At the r2SCAN with half a core hole level, an O atom (of a hydroxyl; neighbours In at 2.16 Å (which has 6 O), In at 2.25 Å (6 O), Zn at 2.26 Å (5 O), Zn at 2.45 Å (5 O); H at 0.969 Å; 0.97 Å from the defect) at interstitial H (charge +1; as a hydroxyl; nearest metals In at 2.5 Å, Zn at 2.5 Å, Zn at 2.7 Å, Zn at 2.7 Å and In at 2.7 Å) in amorphous InGaZnO4 quenched at 270 K/ps (1 eV broadening, energy scale calibrated to ZnO's measured peak) (remark: such values missed their lab check; a learned potential made the glass) shows an O K-edge absorption threshold (taken at a cross-section of 0.25 Mb) of 533.37 eV, an O K-edge XAS centroid (528–548 eV) of 540.13 eV, an energy of the 1st of 3 peaks in the oxygen K-edge X-ray absorption spectrum of 535.8 eV, an energy of the 2nd of 3 maxima in the oxygen K-edge X-ray absorption spectrum of 542.6 eV and an energy of the 3rd of 3 absorption maxima at the oxygen K edge of 546.9 eV.